{"compound": "Cl at the Σ11 (113)[1-10] symmetric tilt grain boundary of fcc Rh", "system": "substitutional at the most open Rh site, one solute per 0.84 nm²", "method": "r2SCAN", "remark": "this method missed its lab check", "segregation energy ΔE_seg from a bulk Rh substitutional site (negative if bound) [eV]": -0.58}